Hf2Mn3Ir (R-3m), magnetic ordering: UUD by MS-B86bl → density of states within about 0.2 eV of the Fermi level 0.790 states/eV per atom, spin polarisation near the Fermi level 0.93 %, largest spin moment on one atom 2.234 μB